| Formula | Space group | System | Theory | Remark | Result | expt. |
|---|---|---|---|---|---|---|
| tetragonal Cu1 Sc2 Sn1 | P4/mmm | - | HSE06 | doubtful: it includes the strain energy of another functional's geometry | E$_{form}$ -0.44 eV/atom | - |
| MnCo2Ge | Fm-3m | - | HSE06 | - | V/N 11.8 Å^3/atom | - |
| hexagonal Mo1 P4 Ta2 W1 | P$\bar{6}$m2 | - | vdW-DF2 | - | V/N 16.4 Å^3/atom | - |
| ilmenite-type ZnTiO$_{3}$ | - | - | MACE-MPA-0 (machine-learned potential) | - | E$_{form}$ -2.53 eV/atom | formation enthalpy -309.1 kcal/mol (298 K) |
| tetragonal Al4 La2 Mg1 Zn3 | P$\bar{4}$m2 | - | HSE06 | - | compression modulus 68 GPa | - |
| cubic Ba1 La1 Na1 O6 W1 | F$\bar{4}$3m | - | PBEsol | - | E$_{form}$ -2.69 eV/atom | - |
| tetragonal Br4 I2 K2 Li1 Sc1 | I4/m | -1.5% (110) biaxial strain | PBEsol | - | V/N 30.3 Å^3/atom | - |
| tetragonal Al2 Fe1 Pt1 | P4/mmm | - | MACE-MPA-0 (machine-learned potential) | - | lowest ω$_{opt}$(Γ) (< 0 if imaginary) 124.6 cm-1 | - |